First-principles data

* HCOOH* dissociation to HCOO* + H* on (CH$_3$)$_3$CN/Mo(321) with 3.0 (CH$_3$)$_3$CN species/nm², 1.67 nm² of surface per periodic cell: rev-vdW-DF2 (remark: the layer has a lower arrangement that the search missed; counts from the reactant's rearranged layer; the search may have missed a lower arrangement of the layer) O-H distance in the transition state (breaking bond) 1.28 Å, magnitude of the transition state's imaginary frequency (rigid slab) 1367 cm-1, net Bader charge on the adsorbate in the transition state -1.31 e, zero-point correction to the forward barrier -0.22 eV